ligand redistribution NbH₃F₂(g) + BH₃(g) → NbH₄F(g) + BH₂F(g) / collision-limit rate theory on ωB97M-V//ωB97X-D3(BJ) (remark: not checked against measurements; no saddle was found, and the real rate may be far lower; one step's saddle wasn't found in DFT; the pair may be trapped as a complex) / log10 P_rxn per collision (upper limit, 100 °C, high-P limit) -10.0 / log10 P_rxn per collision (upper limit, 200 °C, high-P limit) -7.6 / log10 P_rxn per collision (upper limit, 300 °C, high-P limit) -6.1 / log10 P_rxn per collision (upper limit, 400 °C, high-P limit) -5.0